We ran MACE-MPA-0 (machine-learned potential) on Ba5Bi2OSe in P4/mmm and found that its volume is 39 Å³ per atom.